Within transition-state theory on rev-vdW-DF2//r2SCAN+rVV10, RuO4 adsorbed on a full inhibitor layer of HCOOH (bound by HCOOH → CHO2* + ½ H2; 5.6 per nm²) on clean TiN(100) (1.78 nm² supercell) (remark: not checked against measurements; its electronic state is in doubt; the adsorbed precursor is ionized, so this holds only at about one per cell; with estimated vibrations) is found to have an Arrhenius activation energy of molecular desorption at 250 °C of 0.63 eV, a base-10 logarithm of the rate constant for desorption of the intact molecule in s⁻¹ at 150 °C of 7.9, a base-10 logarithm of the rate constant for desorption of the intact molecule in s⁻¹ at 250 °C of 9.3 and a base-10 logarithm of the rate constant for desorption of the intact molecule in s⁻¹ at 350 °C of 10.3.

Within transition-state theory on HSE06-D3(BJ)//r2SCAN+rVV10, bis(ethylcyclopentadienyl)ruthenium adsorbed on a full inhibitor layer of methanesulfonic acid (bound by MeSO3H + OH* → CH3SO3* + H2O; 3.4 per nm²) on amorphous SiO2 with 4.1 OH per 100 Å² of surface (1.45 nm² supercell) (remark: not checked against measurements; one patch of a glass that a learned potential made; the slab has a lower form; with estimated vibrations) is found to have an Arrhenius activation energy of molecular desorption at 250 °C of 0.72 eV, a base-10 logarithm of the rate constant for desorption of the intact molecule in s⁻¹ at 150 °C of 9.6, a base-10 logarithm of the rate constant for desorption of the intact molecule in s⁻¹ at 250 °C of 11.3 and a base-10 logarithm of the rate constant for desorption of the intact molecule in s⁻¹ at 350 °C of 12.4.